At the PET-OMat-S+D3(BJ) (machine-learned potential) level, zinc orthosilicate-III [Pnma] (+1.5% shear strain between [001] and [010]) (remark: without LO-TO splitting) shows a highest phonon wavenumber at q = 0 (without LO–TO splitting) of 992 1/cm.
According to MACE-MPA-0+D3(BJ) (machine-learned potential), PbSc2SnO6 (lead scandium tin oxide) [R3] has a formation enthalpy of -2.65 eV per atom.